Calculated properties

BaSr2Zn2 (space group C2/m)
functional: r²SCAN
m(Ba): 0.08 Bohr magnetons

Rb3MnCl6 (space group P21/c)
functional: r2SCAN+U+rVV10
m(Mn): 3.77 Bohr magnetons

ZrCrAl6 (space group P4/mmm)
functional: r²SCAN
m(Cr): 2.83 Bohr magnetons

δ-titanium hydride
functional: r²SCAN
m(Ti): 0.14 Bohr magnetons

Mn5Ge2 (space group Ibam)
functional: r²SCAN
m(Ge): -0.04 Bohr magnetons

Ni5RhPt4 (space group P4/mmm)
functional: r²SCAN
m(Rh): 0.99 Bohr magnetons

LiSrVF6 (space group P312)
functional: r2SCAN+U
m(V): 1.54 Bohr magnetons

AmSI (space group R-3m)
functional: r2SCAN+rVV10
m(Am): 5.85 Bohr magnetons
m(S): -0.13 Bohr magnetons
m(I): -0.08 Bohr magnetons

TaNiAl (space group Imma)
functional: r²SCAN
m(Ta): 0.14 Bohr magnetons
m(Ni): 0.15 Bohr magnetons

Fe5O2F8 (space group P21/c)
functional: r2SCAN+U
m(O): -0.15 Bohr magnetons

TiNbI6 (space group C2/m)
functional: r2SCAN+U+rVV10
m(Nb): 1.27 Bohr magnetons

RbAg7Br12 (space group Im-3)
functional: r2SCAN+rVV10
m(Br): 0.05 Bohr magnetons